PET-MAD-S 1.6 (machine-learned potential) predicts that intermetallic ZrTa2Ti3Sn3 [Amm2, orthorhombic] has a lowest optical phonon frequency at Γ (imaginary shown as negative) of 79.47 1/cm.
HSE12s gives intermetallic Zr4AlIn [Pm, monoclinic] an electronic density of states near the Fermi level (within about 0.4 eV) of 0.770 states/eV per atom.